* first intermediate in the aqueous cleavage of the Si-C bond of SiF3-CH3 (a cluster model of a low-k organosilicate) by F⁻ with NH4⁺, 3 further explicit waters, etchant at 1 mol/L, its parts already together, associative path; at this point: adduct: ωB97M-V/SMD//B3LYP-D4 Si-C Wiberg bond order (bond to the leaving group) 0.80, intrinsic atomic orbital charge on the central Si 1.94 e, intrinsic atomic orbital charge on the leaving C -0.94 e
* porous OSG (SiCOH) with CH3/Si = 2/3 (Si$_{27}$C$_{18}$O$_{45}$H$_{54}$ cell), reaction Si-O + HBr → Si-Br + H-O of one molecule with one Si-O bond, for one representative 1.62 Å Si–O bond, attacked Si coordinated by 4 O, leaving O by 2 Si, Si–O–Si angle 141°: r2SCAN+rVV10 (remark: the glass is a bond-switching model; rough, as the saddle's unstable mode wasn't resolved) zero-point correction to the transition-state energy (relative to the free gas and the empty glass) 0.12 eV
* Σ7 (321)[-111] symmetric tilt grain boundary in rock-salt TiN: RPBE (remark: not checked against measurements) grain boundary energy 2.130 J/m²
* the reaction N2H4* → 2 NH2* on Ir(111): optB88-vdW//rev-vdW-DF2 (remark: the same calculation in rev-vdW-DF2 missed its lab check) activation barrier from the adsorbed reactant 0.18 eV, energy of the transition state relative to the gas-phase reactant -1.46 eV